{"formula": "tetragonal PbLa2ZrO6", "sg": "No. 121", "xc": "PBEsol", "remark": "doubtful", "hole mass (harmonic mean over directions) [m_e]": 0.931}
{"formula": "WMoSe2Te2", "sg": "P3m1", "case": "-1% biaxial strain in the (0001) plane", "xc": "r2SCAN+rVV10", "hole mass (harmonic mean over directions) [m_e]": 1.052}
{"formula": "HfTiO4", "sg": "P-4m2", "xc": "r2SCAN", "remark": "doubtful", "hole mass (harmonic mean over directions) [m_e]": 1.253}
{"formula": "rhombohedral AlIn2GaO6", "sg": "No. 146", "xc": "PBE", "remark": "doubtful", "hole mass (harmonic mean over directions) [m_e]": 2.019}